First-principles data

[MACE-MPA-0 (machine-learned potential)] PtHfSi (Pnma, no. 62), Fe dopant on a Si site, 1 of 8 replaced: substitutional energy = 1.9 eV